Q: What does r²SCAN with independent particles and G0W0's gap give for strontium yttrium oxide (SrY2O4) (#227) (gap: G0W0, wavelength: 589, thickness: 500)?
A: The variation of the optical absorption onset with polarisation is 0.00 eV, the abs. coeff. (589 nm) is 0.00 per μm, the high-frequency dielectric constant ε∞ in the independent-particle approximation is 3.23 and the Abbe number Vd is 47.3.

Q: What does r²SCAN with independent particles and G0W0's gap give for Ca2(PO4)I (Pbcm) (gap: G0W0, wavelength: 589, thickness: 500)?
A: The variation of the optical absorption onset with polarisation is 0.67 eV, the abs. coeff. (589 nm) is 0.00 per μm, the theoretical maximum solar cell efficiency for a film 500 nm thick is 0.0 %, the high-frequency dielectric constant ε∞ in the independent-particle approximation is 3.25 and the Abbe number Vd is 52.9.

Q: What does r²SCAN+rVV10 with independent particles and HSE06's gap give for TaS2Cl2 (C2/m) (gap: HSE06, wavelength: 589, thickness: 500)?
A: The variation of the optical absorption onset with polarisation is 1.06 eV, the abs. coeff. (589 nm) is 0.00 per μm, the theoretical maximum solar cell efficiency for a film 500 nm thick is 8.6 % and the high-frequency dielectric constant ε∞ in the independent-particle approximation is 5.64.